Simulation summary

[r2SCAN on HSE06 geometries] o-hafnium oxide (No. 29), Si incorporated on the Hf sublattice, charge +1, spin 1/2, about C1 symmetry, nucleus: Hf with 7 O at 2.01 to 2.48 Å, 2.48 Å from the atom with the most spin (remark: the electron may be partly the host's own; the isotropic part lacks core polarization): isotropic ¹⁷⁷Hf hyperfine coupling a = -4.04 MHz, axial ¹⁷⁷Hf hyperfine coupling b (A∥ = a + 2b) = 0.13 MHz
[r2SCAN on HSE06 geometries] monoclinic ordered Hf₀.₅Zr₀.₅O₂ (No. 7), defect pair of an O monovacancy and Al incorporated on the Zr sublattice, polar orthorhombic phase, Hf and Zr in alternate (001) planes, charge +2, spin 1/2, on the O site with 2 Hf and 2 Zr at a mean 2.19 Å, about C1 symmetry, nucleus: Hf with 7 O at 2.02 to 2.34 Å, 2.34 Å from the atom with the most spin (remark: the isotropic part lacks core polarization): isotropic ¹⁷⁷Hf hyperfine coupling a = -7.73 MHz, axial ¹⁷⁷Hf hyperfine coupling b (A∥ = a + 2b) = 0.26 MHz